Formula	Symmetry	Case	Theory	Calculated band gap [eV]
LaAlInN3	P3m1, no. 156	-	GW (G₀W₀@PBE)	1.02
SnAl2HfO6	P4/mmm, no. 123	under 2 GPa pressure	AM05	1.56
CsSr2AsCl2	P-6m2, no. 187	-	GGA-PBEsol	0.48
ScGaN2	R-3m, no. 166	fixed ScAlN2 cell	GGA-PBE	1.40